| formula | symmetry | functional | bulk modulus B [GPa] |
|---|---|---|---|
| Ba2SrIr | Cmcm | r2SCAN+rVV10 | 20 |
| MnCo$_{6}$Si | No. 38 | r2SCAN meta-GGA | 196 |
| La$_{2}$Y$_{2}$O | No. 123 | r2SCAN+rVV10 | 56 |
| ordered W$_{0.5}$Mo$_{0.5}$ | No. 65 | r2SCAN meta-GGA | 297 |
| W$_{3}$Sn | No. 223 | r2SCAN meta-GGA | 260 |
| AgInSiS4 | I-4 | r2SCAN+rVV10 | 39 |
| CuZnAlTe$_{3}$ | No. 8 | r2SCAN+rVV10 | 56 |
| BaCeN$_{2}$ | No. 194 | r2SCAN+rVV10 | 117 |
| delafossite copper indium oxide | No. 166 | r2SCAN meta-GGA | 140 |
| ZrPt$_{2}$Cu | No. 59 | r2SCAN meta-GGA | 202 |
| zircon-type thulium orthovanadate | - | r2SCAN+U | 153 |
| defect chalcopyrite cadmium gallium telluride | - | r2SCAN+rVV10 | 33 |